Calculated properties

Task: estimate the ωB97M-V//ωB97X-D3(BJ) result for gas-phase elimination of atomic chlorine from LaCl3(PH3)⁺ yielding LaCl2(PH3)⁺ (remark: not checked against measurements).
Answer: dissociation energy at 0 K 1.50 eV

Q: What does ωB97M-V//ωB97X-D3(BJ) give for gas-phase elimination of atomic bromine from SiHBr2I⁺ yielding SiHBrI⁺ (remark: not checked against measurements)?
A: The dissociation energy at 0 K is 1.57 eV.

Q: What does ωB97M-V//ωB97X-D3(BJ) give for the gas-phase dissociation SnMe3(OPh)⁺ → SnMe2(OPh)⁺ (rearranged) + CH3 (remark: not checked against measurements)?
A: The dissociation energy at 0 K is 2.19 eV.

Q: What does ωB97M-V//ωB97X-D3(BJ) give for gas-phase elimination of atomic oxygen from AsO2(OH)⁺ yielding AsO(OH)⁺ (remark: not checked against measurements; unsure, as CCSD(T) disagrees)?
A: The dissociation energy at 0 K is 1.68 eV.